Computed values

| formula | symmetry | system | functional | result |
|---|---|---|---|---|
| GdCoSi3 | I4mm, tetragonal | - | r2SCAN | density of states N(E) averaged over approximately EF ± 0.4 eV 0.306 states/eV per atom; near-EF spin polarization 1.36 %; maximum spin magnetic moment on a single atom 7.048 μB |
| Ti2Ru2NiAl | P3m1 | neutral Al vacancy, 36-atom cell | PBEsol | density of states N(E) averaged over approximately EF ± 0.4 eV 0.647 states/eV per atom |
| Sr2Au2Ge3 | P21/m, monoclinic | arsenic-on-germanium substitution (9-fold site), 1 in 12 | r2SCAN | density of states N(E) averaged over approximately EF ± 0.4 eV 0.261 states/eV per atom |
| La5Cu2Bi | I4/mcm | Sb substituting for Bi, 1 in 4 | r2SCAN | density of states N(E) averaged over approximately EF ± 0.4 eV 1.118 states/eV per atom |